Simulation summary

## ordered CaHf0.5Zr0.5S3 (R3)
DFT-PBE results
density: 3.770 g/cm³
mean distance to the nearest neighbour: 2.600 Å
lattice constant a: 6.795 Å
lattice constant c: 17.92 Å
mean distance from Zr to its 6 nearest neighbours: 2.592 Å
mean distance from Hf to its 6 nearest neighbours: 2.566 Å